Calculated properties

TiNbCl6 (Fm-3m) by DFT (PBE) => density of states within about 0.2 eV of the Fermi level 0.677 states/eV per atom
L12 AuCu3 (Pm-3m), +0.75% shear strain between [110] and [001] by DFT (PBE) => density of states within about 0.2 eV of the Fermi level 0.285 states/eV per atom, mean Fermi velocity 8.304 10⁵ m/s, energy relative to the unstrained cell 0.164 meV/atom, shear stress 0.563 GPa